## elementary step SiHF* + * → SiF* + H* on NbSi2(10-12) with Si termination
optB88-vdW//rev-vdW-DF2 results
remark: the same calculation in rev-vdW-DF2 missed its lab check; the surface itself rearranges
activation barrier from the adsorbed reactant: 0.22 eV

## gas-phase reaction NH2CH2CH2NH2 → CH2CHNH2 + NH3
rev-vdW-DF2//PBE0-D3(BJ) results
remark: the same calculation in ωB97M-V missed its lab check on main-group barriers
activation enthalpy at 298 K (one step): 263.0 kJ/mol

## wurtzite CdSe (P63mc), Ti on Cd's site
hybrid DFT (HSE06) results
remark: spin-orbit coupling matters here, and is left out; less sure for a partly filled d or f shell; this method missed its lab check
transition level above valence band (+2/+1): 0.44 eV
transition level below conduction band (+2/+1): 1.14 eV
transition level above valence band (+1/0): 1.40 eV
transition level below conduction band (+1/0): 0.19 eV
observed: CdSe (P63mc): defect level above the valence band 1.69 eV (for Ti, donor (0/+), substitutional on cation site)

## aluminum substituting for gallium together with added fluorine near the amorphous Al2O3/amorphous InGaZnO4 interface, a-InGaZnO4 side of interface 1, d = 0.4 Å
TASK results
remark: one site in one model; shallow levels aren't counted; includes a wider rearrangement of the stack; a charge that is stable in HSE06 wasn't tried in r2SCAN
stable charge with the Fermi level at the VBM of amorphous InGaZnO4: 2 e
stable charge with the Fermi level at the CBM of amorphous InGaZnO4: -1 e

## a-InGaZnO4 model prepared by cooling at 3 K/ps, Ga atom (bonded to 4 O; to 5 O without the defect; 2.58 Å from the defect) at an O vacancy (charge +2; the missing O was bonded to 2 In, 1 Ga and 1 Zn; nearest metals Zn at 2.0 Å, In at 2.4 Å, Ga at 2.6 Å, In at 2.8 Å and Zn at 3.2 Å)
DFT (r2SCAN) results
remark: not checked against measurements; a learned potential made the glass; without the cell's charged background, about 0.2 eV higher per unit of positive charge; with the core hole its sign may differ
initial-state Ga 1s binding-energy shift (relative to its element's mean in the defect-free film): 0.53 eV
initial-state Ga 1s binding-energy shift (relative to the same atom without the defect): 0.37 eV

## reaction Al(acac)(CH3)2* → Al(acac)(CH3)* + CH3* on Al/Sc-terminated Al3Sc(111), acac: acetylacetonate
harmonic transition-state theory on RPBE//rev-vdW-DF2 results
log10 of the backward rate constant in s⁻¹ (300 °C, per site at unit coverages): 5.3
log10 of the reaction probability per collision from the gas (300 °C): -18.0

## gaseous Al(CH3)2I
PBE0-D3(BJ) results
Al-C distance (centre to ligand): 1.943 Å
Al-I distance (centre to ligand): 2.497 Å
intrinsic atomic orbital charge on the central Al: 0.97 e
Bader charge on the central Al: 2.25 e

## SiH2Cl/ScSi(010) (Sc/Si-terminated, axis convention c < a < b)
r2SCAN+rVV10//rev-vdW-DF2 results
remark: the same calculation in rev-vdW-DF2 missed its lab check; some starts fell apart, so it may be short-lived
formation energy (against SiH4(g), HCl(g) and H2(g)): -2.19 eV

## FeSi-type RuSi (P2_13), Co interstitial
DFT (r2SCAN) results
remark: this charge state isn't settled
Bader charge of the Co atom (defect charge 0): -1.30 e

## the gas-phase dissociative electron attachment e⁻ + Al(NEtMe)3 → Al(NEtMe)2⁻ + NEtMe
r2SCAN-D4//ωB97X-D3(BJ) results
remark: not checked against measurements
thermochemical threshold energy at 0 K: 2.52 eV

## otherwise H-covered Ge(110), reaction Si3H8(g) → SiH(SiH3)2* + H* (dissociative adsorption) at two bonded surface atoms (bare Ge and bare Ge), 1.36 nm² cell
r2SCAN+rVV10 results
length of the new Si-Ge bond in the product: 2.40 Å
length of the new H-Ge bond in the product: 1.54 Å

## amorphous Si3N4 with surface densities of 4.3 NH2 and 4.3 NH per nm², reaction N-H* + HfCp(NMe2)3 → N-Hf(C5H5)(NMe2)2* + HNMe2 (HfCp(NMe2)3 = (cyclopentadienyl)tris(dimethylamido)hafnium) at a full inhibitor layer of acetylacetone (enol) (bound by Hacac + NH2* → C5H7O2* + NH3; 3.4 per nm²), less one molecule per cell,, 1.16 nm² supercell, gas pressure 10 Pa
transition-state theory on HSE06-D3(BJ)//r2SCAN+rVV10 results
remark: not checked against measurements; from a constrained structure, not a true saddle; its edge-sharing tetrahedra may be unusually reactive; one patch of a glass that a learned potential made; the slab has a lower form; with estimated vibrations
log10 of the net rate per site in s⁻¹, ignoring competing reactions (150 °C): -22.0
log10 of the net rate per site in s⁻¹, ignoring competing reactions (250 °C): -18.7
log10 of the net rate per site in s⁻¹, ignoring competing reactions (350 °C): -16.3